Relaxed structures from a DFT study of these cases:
- C on O's site with added H near the interface of amorphous Al2O3 on amorphous InGaZn4O7
- C on O's site near the interface of amorphous Al2O3 on amorphous InGaZn4O7

They can include metastable forms and reference structures, such as a clean host or a free molecule. Learned potentials proposed many of the starting structures, and made any amorphous part.

A periodic cell (Al52CGa11HIn11O154Zn44, charge +3), relaxed in r2SCAN:
274
Lattice="11 0 0 0 11 0 0 0 25.5228" pbc="T T T"
O 2.155 0.282 0.085
Zn 0.54 1.343 0.117
Al 3.593 1.316 0.067
O 5.557 3.934 0.144
Zn 3.575 4.312 0.105
Zn 2.475 6.776 0.054
Al 10.614 4.619 0.316
O 8.528 7.64 0.283
Zn 10.568 7.895 0.39
Zn 5.07 8.61 0.383
Ga 6.634 0.509 0.492
In 7.304 5.678 0.459
O 6.984 9.726 0.61
O 3.187 8.748 0.734
Zn 8.618 2.369 1.355
O 2.951 5.596 1.434
O 6.003 7.119 1.456
O 3.964 1.867 1.712
O 10.425 1.655 1.801
O 7.728 4.093 1.943
O 6.88 1.393 2.124
O 10.701 4.584 2.14
O 0.694 7.676 2.146
In 7.764 8.452 2.068
In 5.671 3.175 2.313
Zn 4.418 6.47 2.43
Zn 1.289 5.817 2.518
Zn 2.303 8.852 2.493
Zn 10.822 0.019 2.734
O 9.427 9.645 2.935
Ga 3.056 0.916 3.058
Zn 0.366 2.874 3.102
O 1.682 10.604 3.113
O 4.767 4.78 3.333
O 8.726 6.9 3.52
In 8.911 4.737 3.595
O 3.594 7.818 3.603
Zn 10.474 8.004 3.6
O 4.443 10.812 3.618
Zn 6.251 0.557 3.752
O 2.121 2.398 3.754
O 6.839 9.07 3.803
O 1.863 5.454 4.421
Zn 4.909 9.004 4.359
O 5.14 2.278 4.47
Ga 8.871 10.346 4.626
O 10.308 3.486 4.716
In 3.364 3.774 4.716
O 10.424 0.377 4.809
O 7.309 4.283 4.777
Zn 5.781 5.496 4.853
Ga 7.702 7.777 4.895
Zn 2.447 7.287 5.134
O 0.689 8.278 5.073
O 7.554 0.476 5.206
Zn 1.08 10.306 5.296
Zn 4.454 0.647 5.592
O 6.31 7.062 5.74
O 8.933 8.851 5.718
Zn 9.691 1.839 5.932
In 0.477 4.844 5.873
O 2.63 0.319 6.027
O 9.424 5.738 6.061
O 5.087 9.745 6.146
In 6.469 3.016 6.164
O 4.692 4.458 6.16
O 1.925 3.573 6.679
H 7.566 5.657 6.815
O 3.34 7.75 6.779
Zn 6.698 10.694 6.874
Zn 1.718 1.609 7.017
C 8.63 5.515 7.013
In 10.659 8.173 7.006
O 5.574 1.373 7.148
O 8.359 2.472 7.208
Zn 5.398 8.102 7.25
O 1 9.73 7.349
Zn 3.057 9.679 7.3
O 0.779 6.27 7.422
O 10.897 1.522 7.559
Zn 4.73 5.036 7.985
O 8.974 5.207 8.194
O 6.37 4.034 8.327
Zn 2.57 6.858 8.266
O 6.833 9.526 8.395
Zn 4.311 1.187 8.633
Zn 9.891 2.776 8.603
Ga 2.025 3.814 8.55
O 5.507 6.723 8.604
Zn 0.191 10.892 8.662
Zn 7.064 2.285 8.777
O 2.629 2.114 8.913
In 8.611 8.536 8.929
O 3.982 10.296 8.909
Zn 10.704 5.857 9.027
O 3.142 5.108 9.155
Zn 7.059 5.497 9.342
O 0.35 3.992 9.37
O 9.601 10.29 9.68
O 2.455 7.754 9.911
O 5.777 1.414 9.957
O 8.675 2.238 10.085
Zn 5.841 10.239 10.06
O 7.646 7.092 10.28
O 1.268 10.998 10.273
Zn 5.556 7.41 10.39
O 10.581 7.054 10.458
In 2.945 9.661 10.677
Ga 8.672 0.458 10.811
In 2.195 1.724 11.04
Zn 3.541 5.138 11.243
Ga 1.238 7.308 11.192
O 6.623 3.955 11.309
O 4.869 8.93 11.29
Ga 5.419 2.466 11.407
Zn 0.431 4.425 11.432
Zn 10.861 10.036 11.422
O 7.252 10.525 11.368
O 3.748 3.218 11.508
Ga 8.377 3.484 11.463
O 9.546 4.849 11.663
Zn 8.978 7.062 11.728
O 3.579 0.363 11.8
O 5.014 6.2 11.914
O 9.91 0.548 12.138
O 1.773 5.74 12.071
O 1.284 8.895 12.088
O 0.782 2.708 12.198
O 9.441 8.76 12.611
Zn 6.461 5.342 12.827
O 8.423 2.507 13.023
Zn 4.777 7.887 13.008
Zn 7.768 9.674 13.024
O 5.645 1.646 13.14
Ga 10.249 2.015 13.219
Al 4.159 0.518 13.428
O 8.062 6.283 13.521
Zn 9.72 5.332 13.714
Zn 0.028 8.628 13.698
O 3.037 7.527 13.858
Al 2.032 6.066 14.043
Zn 4.325 3.262 14.083
O 6.418 8.367 14.075
Ga 7.047 2.365 14.235
Zn 1.637 2.667 14.187
O 2.743 4.414 14.228
O 0.22 6.68 14.154
O 3.234 1.636 14.314
O 10.47 3.729 14.347
O 6.21 4.084 14.333
O 4.258 9.959 14.32
O 0.259 1.253 14.476
O 7.212 10.714 14.606
Al 7.624 7.329 14.941
Al 2.876 8.908 14.942
O 1.256 9.62 14.864
Al 5.817 9.778 15.253
Al 0.376 10.982 15.601
O 7.787 1.893 15.84
O 9.127 7.802 15.793
O 1.78 6.013 15.937
Al 8.13 0.184 16.021
O 4.333 5.705 15.987
Al 0.135 6.737 16.007
O 9.706 10.411 15.957
O 4.607 3.252 16.148
Al 10.731 3.767 16.085
Al 2.947 4.451 16.137
Al 5.891 4.797 16.062
O 1.472 3.258 16.24
O 6.829 6.39 16.172
O 5.323 0.158 16.549
O 10.085 5.41 16.536
O 3.203 8.398 16.587
O 6.427 8.913 16.681
O 7.37 4.17 17
Al 9.735 8.956 16.979
O 0.871 0.526 17.115
Al 4.828 1.785 17.106
O 0.336 8.19 17.064
O 9.836 2.874 17.244
Al 3.52 6.511 17.397
Al 1.593 2.001 17.526
Al 8.557 5.361 17.527
Al 7.936 2.552 17.57
O 7.723 0.015 17.756
Al 6.427 7.461 17.771
Al 1.924 8.648 17.819
O 3.266 1.538 17.92
O 3.049 4.743 17.907
Al 6.07 10.246 17.975
O 6.144 2.331 18.223
O 5.037 6.538 18.406
O 7.79 6.607 18.535
O 2.421 7.196 18.62
O 9.461 9.427 18.671
O 2.209 10.026 18.84
O 1.079 2.944 18.922
O 8.774 1.907 19.115
Al 10.189 3.071 19.102
O 9.17 4.578 19.087
O 5.947 8.813 19.053
Al 3.299 0.351 19.237
O 5.057 0.119 19.32
Al 8.922 0.141 19.252
Al 2.478 4.185 19.447
Al 5.708 3.105 19.726
O 3.899 3.11 20.082
O 6.434 4.697 20.056
O 1.116 5.283 20.059
Al 8.167 5.621 20.129
Al 5.172 5.939 20.062
Al 9.977 8.507 20.07
O 0.702 8.4 20.151
O 10.653 0.237 20.275
Al 1.989 6.955 20.315
Al 1.167 10.135 20.407
O 9.301 7 20.467
Al 4.996 8.664 20.543
O 3.55 5.592 20.631
O 7.729 10.804 20.573
Al 6.072 0.342 20.837
O 2.419 0.438 20.788
O 10.514 3.015 20.957
O 3.267 8.358 20.963
O 5.85 2.058 21.149
O 5.813 7.18 21.176
Al 0.557 4.349 21.413
Al 10.723 1.411 21.679
O 9.49 9.179 21.669
O 5.278 9.983 21.667
Al 4.181 2.61 21.815
O 8.349 5.529 22.002
O 2.159 3.753 22.073
O 1.79 6.626 22.128
Al 8.988 7.279 22.187
Al 8.364 10.469 22.244
O 0.939 10.049 22.361
O 9.223 1.096 22.55
Al 3.256 5.346 22.487
Al 2.325 0.309 22.577
Al 2.911 8.099 22.712
O 3.925 1.147 22.793
O 4.646 4.06 22.776
O 6.812 0.31 23.032
O 1.037 1.596 22.988
O 10.777 4.81 22.959
Al 5.912 7.243 23.037
O 7.606 7.887 23.048
O 4.147 6.867 23.165
Al 8.947 4.546 23.284
O 10.375 7.486 23.303
O 7.526 3.357 23.362
Al 10.579 9.308 23.361
Al 5.045 10.575 23.386
Al 7.879 1.645 23.543
O 3.233 9.853 23.507
Al 0.752 6.358 23.622
Al 1.627 3.27 23.788
Al 5.987 4.165 23.893
O 8.921 9.911 23.929
O 2.299 5.112 24.113
O 6.421 5.844 24.086
O 5.745 8.859 24.118
O 1.863 7.889 24.181
Al 7.67 8.845 24.572
O 2.986 2.712 24.796
Al 2.089 9.552 25.008
O 5.03 0.4 25.106
O 0.371 3.199 25.123
O 9.021 4.759 25.064
O 0.262 9.561 25.086
O 8 1.487 25.277
O 0.356 6.148 25.426

A periodic cell (Al52CGa11HIn11O154Zn44, charge +3), relaxed in r2SCAN:
274
Lattice="11 0 0 0 11 0 0 0 25.5228" pbc="T T T"
O 2.149 0.3 0.008
Al 3.598 1.319 0.017
Zn 0.531 1.354 0.108
Zn 3.564 4.354 0.114
O 5.59 3.973 0.196
Zn 2.349 6.786 0.206
O 8.497 7.598 0.291
Zn 4.972 8.524 0.291
Al 10.621 4.599 0.369
Ga 6.655 0.485 0.452
In 7.283 5.648 0.546
Zn 10.513 7.872 0.475
O 7.015 9.716 0.581
O 3.132 8.759 0.776
O 5.872 7.103 1.347
Zn 8.594 2.346 1.429
O 2.951 5.553 1.514
O 3.938 1.855 1.683
O 10.407 1.583 1.786
O 6.823 1.334 2.094
In 7.615 8.387 2.057
O 7.742 4.019 2.165
O 10.726 4.514 2.177
O 0.665 7.605 2.217
In 5.657 3.159 2.308
Zn 4.433 6.439 2.496
Zn 2.244 8.804 2.539
Zn 10.695 10.844 2.531
Zn 1.28 5.733 2.653
O 9.4 9.445 2.908
Ga 2.976 0.948 2.983
O 1.603 10.633 2.983
Zn 0.286 2.753 3.192
O 7.955 6.681 3.349
O 4.942 4.838 3.486
O 3.526 7.769 3.633
Zn 6.12 0.435 3.651
In 9.015 4.848 3.695
O 4.262 10.835 3.742
O 2.12 2.383 3.814
Zn 10.528 7.836 3.78
O 6.655 9.083 3.778
O 5.239 2.335 4.328
Zn 4.8 8.946 4.419
O 1.909 5.38 4.506
Ga 8.815 10.296 4.529
O 10.339 0.33 4.754
O 10.194 3.3 4.756
In 3.351 3.818 4.758
O 10.118 6.232 4.848
Ga 7.564 7.748 4.825
O 7.432 0.358 5.048
Zn 1.1 10.45 5.009
Zn 5.867 5.456 5.077
O 0.892 8.497 5.108
Zn 2.469 7.197 5.217
Zn 4.234 0.453 5.629
O 8.902 8.761 5.552
O 7.706 4.401 5.756
In 0.26 4.851 5.913
O 6.301 7.076 5.897
Zn 9.626 1.763 5.978
In 6.345 2.766 6.061
O 2.391 0.247 6.187
O 4.759 9.585 6.245
O 4.737 4.333 6.287
O 1.817 3.64 6.739
In 10.655 8.151 6.816
O 3.351 7.239 6.93
O 5.258 1.286 7.026
Zn 6.853 10.966 6.951
Zn 1.649 1.711 7.09
O 7.972 1.73 7.129
C 8.115 4.791 7.097
H 8.064 5.887 7.103
O 9.408 4.395 7.439
Zn 5.578 8.209 7.37
Zn 3.083 9.631 7.38
O 0.514 6.289 7.503
O 10.815 1.382 7.608
Zn 4.315 5.643 7.66
O 1.233 9.196 7.91
O 7.175 4.295 8.018
O 6.84 9.568 8.308
Zn 2.019 7.236 8.365
Ga 2.03 3.954 8.586
Zn 4.262 1.234 8.684
Zn 10.098 2.81 8.659
O 5.558 6.746 8.725
In 8.68 8.61 8.711
Zn 0.283 10.737 8.668
Zn 7.25 2.404 8.78
O 2.595 2.204 8.96
Zn 10.247 5.835 9.003
O 4.044 10.325 9.011
O 3.183 5.167 9.231
O 0.376 4.081 9.452
Zn 6.865 5.579 9.546
O 9.623 10.275 9.697
O 5.823 1.677 9.819
O 8.383 6.725 9.778
Zn 5.85 10.178 10.049
O 8.783 2.305 10.084
O 2.762 7.733 10.069
O 1.268 0.072 10.329
Zn 4.741 7.403 10.292
O 10.902 6.962 10.441
Ga 8.712 0.498 10.784
In 2.937 9.789 10.766
In 2.189 1.82 11.066
O 6.692 4.094 11.138
Zn 3.557 5.1 11.247
Ga 1.435 7.312 11.296
O 7.234 10.621 11.316
Ga 5.476 2.528 11.384
Ga 8.443 3.582 11.435
Zn 0.489 4.546 11.42
O 4.872 8.986 11.357
Zn 10.855 10.049 11.44
O 3.812 3.243 11.626
Zn 9.215 7.067 11.563
O 9.601 4.933 11.715
O 3.641 0.488 11.787
O 5.028 6.215 11.903
O 1.324 8.945 12.099
O 9.891 0.569 12.167
O 0.784 2.797 12.22
O 1.883 5.749 12.18
O 9.456 8.75 12.538
Zn 6.511 5.431 12.819
O 8.432 2.592 12.979
Zn 4.836 7.905 13.034
Zn 7.773 9.701 12.971
O 5.717 1.699 13.104
Ga 10.263 2.073 13.216
Al 4.219 0.58 13.425
O 8.089 6.33 13.527
Zn 0.021 8.631 13.705
Zn 9.736 5.381 13.757
O 3.083 7.566 13.879
Zn 4.345 3.319 14.041
Al 2.096 6.091 14.103
O 6.453 8.405 14.072
Ga 7.087 2.431 14.227
Zn 1.665 2.684 14.217
O 0.268 6.707 14.195
O 3.285 1.677 14.322
O 6.225 4.137 14.299
O 2.759 4.426 14.289
O 4.286 10.011 14.31
O 10.451 3.754 14.382
O 0.284 1.279 14.453
O 7.244 10.735 14.585
O 1.264 9.646 14.843
Al 7.649 7.363 14.948
Al 2.899 8.962 14.944
Al 5.844 9.815 15.251
Al 0.394 0.011 15.586
O 7.812 1.925 15.826
O 9.149 7.844 15.792
Al 8.147 0.213 16.01
O 4.353 5.722 16.004
O 1.836 6.056 15.993
Al 0.185 6.764 16.047
O 9.727 10.445 15.953
O 4.646 3.275 16.145
Al 10.748 3.792 16.111
Al 5.917 4.828 16.06
Al 2.996 4.438 16.172
O 6.84 6.424 16.17
O 1.487 3.277 16.264
O 5.356 0.191 16.543
O 10.122 5.444 16.57
O 3.218 8.457 16.592
O 6.44 8.94 16.681
O 7.401 4.196 16.984
Al 9.757 8.993 16.983
O 0.905 0.541 17.099
Al 4.851 1.81 17.111
O 0.359 8.232 17.076
O 9.851 2.895 17.262
Al 3.513 6.521 17.403
Al 1.611 2.014 17.544
Al 8.582 5.38 17.547
Al 7.957 2.575 17.576
O 7.746 0.042 17.749
Al 6.433 7.483 17.775
Al 1.95 8.688 17.832
O 3.289 1.56 17.93
O 3.077 4.743 17.938
Al 6.09 10.271 17.976
O 6.167 2.361 18.228
O 5.038 6.565 18.412
O 7.793 6.62 18.543
O 2.427 7.222 18.628
O 9.479 9.448 18.679
O 1.094 2.95 18.943
O 2.224 10.058 18.865
O 8.789 1.923 19.126
Al 10.204 3.087 19.125
O 9.175 4.59 19.103
O 5.957 8.837 19.056
O 5.08 0.152 19.319
Al 8.941 0.159 19.264
Al 3.319 0.382 19.264
Al 2.495 4.197 19.485
Al 5.721 3.11 19.743
O 3.911 3.098 20.112
O 6.439 4.707 20.064
O 1.118 5.301 20.072
Al 8.171 5.634 20.147
Al 5.175 5.947 20.061
Al 9.989 8.521 20.081
O 0.716 8.42 20.172
O 10.672 0.255 20.293
Al 1.997 6.972 20.328
Al 1.181 10.151 20.434
O 9.313 7.011 20.471
Al 5.008 8.668 20.55
O 3.558 5.585 20.637
O 7.752 10.813 20.583
Al 6.095 0.348 20.84
O 2.438 0.442 20.823
O 10.523 3.034 20.974
O 3.282 8.353 20.982
O 5.874 2.062 21.168
O 5.829 7.183 21.173
Al 0.549 4.382 21.438
Al 10.736 1.431 21.698
O 9.505 9.184 21.68
O 5.288 9.998 21.662
Al 4.212 2.603 21.843
O 8.368 5.538 22.02
O 2.154 3.783 22.087
O 1.8 6.631 22.145
Al 9.008 7.29 22.194
Al 8.381 10.471 22.262
O 0.938 10.064 22.408
Al 3.26 5.347 22.505
Al 2.329 0.313 22.614
O 9.238 1.101 22.566
Al 2.932 8.083 22.74
O 3.935 1.147 22.824
O 4.658 4.059 22.804
O 6.831 0.311 23.049
O 1.049 1.618 23
O 10.771 4.822 22.996
Al 5.938 7.227 23.037
O 7.617 7.9 23.04
O 4.174 6.849 23.166
Al 8.936 4.577 23.34
O 10.388 7.487 23.319
O 7.533 3.366 23.38
Al 10.585 9.302 23.401
Al 5.057 10.562 23.387
O 3.245 9.833 23.516
Al 7.897 1.655 23.558
Al 0.768 6.364 23.656
Al 1.634 3.292 23.801
Al 6.005 4.179 23.916
O 8.934 9.906 23.948
O 2.294 5.127 24.14
O 6.469 5.845 24.104
O 5.744 8.853 24.1
O 1.884 7.867 24.217
Al 7.683 8.825 24.584
O 3.019 2.748 24.788
Al 2.075 9.542 25.018
O 5.035 0.389 25.097
O 0.39 3.207 25.138
O 9.004 4.723 25.146
O 0.252 9.524 25.15
O 8.017 1.51 25.293
O 0.336 6.144 25.46

A periodic cell (Al52CGa11HIn11O154Zn44, charge +2, net moment 1 μB), relaxed in r2SCAN:
274
Lattice="11 0 0 0 11 0 0 0 25.5228" pbc="T T T"
O 2.135 0.284 0.017
Al 3.58 1.307 0.039
O 5.53 3.917 0.124
Zn 3.548 4.335 0.074
Zn 0.541 1.36 0.154
Zn 2.388 6.83 0.183
Al 10.62 4.609 0.315
O 8.525 7.629 0.285
Zn 10.553 7.886 0.405
Zn 5.064 8.58 0.393
Ga 6.633 0.487 0.457
In 7.287 5.656 0.475
O 6.983 9.704 0.611
O 3.18 8.772 0.738
Zn 8.591 2.351 1.372
O 2.957 5.573 1.455
O 5.991 7.114 1.477
O 3.922 1.839 1.689
O 10.415 1.677 1.801
O 7.687 4.066 1.943
O 6.839 1.346 2.101
O 10.724 4.579 2.133
O 0.751 7.67 2.128
In 7.76 8.421 2.092
In 5.609 3.131 2.29
Zn 4.43 6.415 2.489
Zn 2.354 8.905 2.529
Zn 1.306 5.796 2.584
Zn 10.792 0.043 2.736
O 9.433 9.654 2.929
Ga 3.054 0.936 3.086
Zn 0.373 2.882 3.134
O 1.649 10.636 3.12
O 4.801 4.75 3.41
In 8.932 4.748 3.542
O 8.738 6.933 3.509
Zn 6.215 0.239 3.56
O 3.583 7.79 3.612
Zn 10.506 8.03 3.554
O 4.362 10.686 3.576
O 2.123 2.415 3.797
O 6.911 9.171 3.819
O 5.018 2.188 4.36
Zn 4.99 8.847 4.393
O 1.858 5.464 4.479
Ga 8.788 10.383 4.59
O 10.299 3.514 4.744
O 10.35 0.415 4.813
In 3.377 3.792 4.803
O 7.415 4.248 4.831
Zn 5.875 5.397 4.966
Ga 7.812 7.692 5.014
O 7.442 0.562 5.122
Zn 2.395 7.309 5.131
O 0.658 8.349 5.069
Zn 1.044 10.376 5.256
Zn 4.434 0.563 5.522
O 6.171 7.167 5.549
In 6.586 2.628 5.77
O 8.847 8.987 5.797
Zn 9.729 1.911 5.947
In 0.402 4.893 5.926
O 2.61 0.355 6.021
O 9.051 6.223 6.062
O 5.112 9.755 6.123
O 4.872 4.266 6.254
O 1.948 3.658 6.703
O 3.299 7.808 6.772
Zn 6.702 10.684 6.86
Zn 1.717 1.694 6.965
In 10.657 8.267 7.001
O 5.563 1.368 7.134
O 8.247 2.386 7.189
C 8.789 5.695 7.186
Zn 5.292 8.118 7.169
Zn 2.966 9.72 7.309
O 0.963 9.845 7.347
O 0.818 6.396 7.399
O 10.902 1.653 7.576
O 9.654 4.793 7.578
H 7.22 4.07 7.763
Zn 4.905 4.977 8.017
Zn 2.622 6.852 8.266
O 5.561 6.779 8.511
O 6.904 9.675 8.454
Zn 4.282 1.147 8.584
Zn 9.876 2.894 8.614
Ga 2.112 3.836 8.572
O 6.704 4.175 8.58
Zn 7.423 6.149 8.592
Zn 0.215 0.024 8.672
Zn 7.033 2.128 8.717
O 2.642 2.114 8.916
In 8.706 8.732 8.927
O 3.972 10.267 8.883
Zn 10.815 5.872 9.005
O 3.288 5.109 9.135
O 0.474 4.048 9.45
O 9.652 10.435 9.731
O 5.729 1.423 9.941
O 2.491 7.73 9.924
O 8.677 2.291 10.079
Zn 5.882 10.252 10.087
O 7.694 7.247 10.198
O 1.304 0.01 10.282
O 10.613 7.044 10.44
Zn 5.654 7.352 10.384
In 2.98 9.655 10.667
Ga 8.692 0.55 10.878
In 2.203 1.736 11.048
Zn 3.569 5.133 11.249
Ga 1.26 7.308 11.197
O 4.914 8.911 11.246
Ga 5.393 2.416 11.439
Ga 8.316 3.545 11.43
O 6.547 3.882 11.444
Zn 10.892 10.075 11.425
O 7.256 10.63 11.423
O 3.73 3.21 11.535
Zn 0.43 4.434 11.458
O 9.527 4.878 11.649
Zn 8.984 7.058 11.668
O 3.6 0.362 11.809
O 5.026 6.219 11.906
O 1.792 5.745 12.088
O 1.296 8.902 12.078
O 9.929 0.547 12.21
O 0.785 2.712 12.224
O 9.444 8.748 12.586
Zn 6.441 5.328 12.838
O 8.43 2.536 13.001
Zn 4.781 7.904 12.982
Zn 7.793 9.684 13.021
O 5.63 1.629 13.19
Ga 10.244 2.054 13.241
Al 4.149 0.512 13.45
O 8.043 6.293 13.507
Zn 9.706 5.359 13.697
Zn 0.027 8.634 13.681
O 3.045 7.531 13.856
Al 2.042 6.066 14.039
Zn 4.327 3.244 14.099
O 6.413 8.371 14.07
Ga 7.062 2.384 14.22
Zn 1.639 2.676 14.186
O 2.754 4.413 14.236
O 0.224 6.691 14.152
O 3.214 1.62 14.336
O 10.464 3.77 14.348
O 4.257 9.952 14.326
O 6.209 4.085 14.363
O 0.229 1.307 14.534
O 7.226 10.7 14.614
O 1.256 9.638 14.848
Al 7.615 7.33 14.932
Al 2.873 8.908 14.94
Al 5.824 9.773 15.249
Al 0.377 10.993 15.604
O 7.794 1.897 15.831
O 9.117 7.807 15.785
O 1.783 6.013 15.933
Al 8.137 0.19 16.018
O 4.333 5.706 15.995
Al 0.14 6.738 16.002
O 9.712 10.413 15.96
Al 10.734 3.775 16.084
Al 2.95 4.448 16.143
Al 5.891 4.8 16.071
O 1.472 3.264 16.247
O 4.593 3.251 16.161
O 6.828 6.392 16.171
O 5.324 0.158 16.546
O 10.091 5.419 16.547
O 3.194 8.398 16.585
O 6.417 8.909 16.682
O 7.37 4.173 17.007
Al 9.732 8.954 16.972
O 0.876 0.521 17.125
Al 4.825 1.78 17.107
O 0.335 8.193 17.054
O 9.836 2.882 17.241
Al 3.517 6.509 17.401
Al 1.595 2.001 17.528
Al 8.562 5.36 17.532
Al 7.938 2.553 17.564
O 7.724 0.011 17.75
Al 6.427 7.459 17.77
Al 1.919 8.647 17.818
O 3.266 1.531 17.922
O 3.045 4.744 17.912
Al 6.07 10.244 17.973
O 6.147 2.326 18.217
O 5.036 6.539 18.407
O 7.789 6.604 18.535
O 2.415 7.194 18.617
O 9.458 9.418 18.666
O 2.211 10.02 18.841
O 1.08 2.942 18.924
O 8.776 1.902 19.105
Al 10.19 3.069 19.099
O 9.169 4.575 19.09
O 5.951 8.81 19.052
Al 8.923 0.136 19.249
Al 3.301 0.344 19.239
O 5.059 0.117 19.321
Al 2.482 4.187 19.458
Al 5.71 3.095 19.723
O 6.434 4.688 20.049
O 3.903 3.098 20.074
O 1.109 5.285 20.055
Al 8.164 5.617 20.133
Al 5.172 5.929 20.06
O 0.7 8.398 20.144
Al 9.974 8.502 20.068
O 10.65 0.232 20.266
Al 1.987 6.954 20.314
Al 1.164 10.131 20.408
O 9.302 6.993 20.464
Al 5 8.65 20.541
O 3.547 5.579 20.618
O 7.731 10.797 20.567
Al 6.074 0.333 20.846
O 2.417 0.429 20.785
O 10.507 3.011 20.948
O 3.272 8.344 20.958
O 5.854 2.051 21.146
O 5.825 7.167 21.167
Al 0.549 4.346 21.406
Al 10.721 1.408 21.672
O 9.487 9.172 21.664
O 5.283 9.967 21.663
Al 4.179 2.6 21.809
O 2.158 3.747 22.047
O 8.35 5.52 21.999
O 1.796 6.625 22.122
Al 8.995 7.268 22.188
Al 8.363 10.459 22.244
O 0.93 10.047 22.357
O 9.221 1.087 22.541
Al 3.255 5.335 22.482
Al 2.319 0.303 22.578
Al 2.925 8.078 22.717
O 3.924 1.133 22.778
O 4.649 4.053 22.759
O 6.81 0.304 23.018
O 1.037 1.599 22.959
O 10.775 4.804 22.951
Al 5.92 7.227 23.037
O 7.611 7.875 23.047
O 4.161 6.843 23.14
Al 8.945 4.544 23.291
O 10.39 7.475 23.288
O 7.524 3.351 23.355
Al 10.578 9.295 23.362
Al 5.039 10.553 23.382
Al 7.879 1.641 23.536
O 3.232 9.835 23.489
Al 0.774 6.348 23.63
Al 1.623 3.265 23.771
Al 5.981 4.154 23.891
O 8.916 9.899 23.926
O 2.284 5.098 24.094
O 6.428 5.831 24.085
O 5.741 8.84 24.118
O 1.889 7.861 24.192
Al 7.673 8.825 24.582
O 2.99 2.711 24.768
Al 2.083 9.543 24.997
O 5.02 0.386 25.084
O 0.372 3.196 25.105
O 9.022 4.751 25.068
O 0.26 9.528 25.075
O 8 1.477 25.266
O 0.351 6.144 25.422
